Calculated properties

## silicon, substitutional Te atom adjacent to a substitutional Bi atom (Te_Si–Bi_Si)
DFT (r2SCAN) results
energy of the lowest-lying structure found with net charge +3 and pair distance 3.85 Å, referenced to the closest pair: -0.16 eV
energy of the lowest-lying structure found with net charge +3 and pair distance 4.52 Å, referenced to the closest pair: -0.27 eV
energy of the lowest-lying structure found with net charge +3 and pair distance 5.45 Å, referenced to the closest pair: -0.32 eV

## 4H-silicon carbide, C vacancy adjacent to P substituting for C (V_C–P_C)
DFT (r2SCAN) results
energy of the lowest-lying structure found with net charge +1 and pair distance 4.35 Å, referenced to the closest pair: 0.98 eV
energy of the lowest-lying structure found with net charge +1 and pair distance 4.36 Å, referenced to the closest pair: 1.04 eV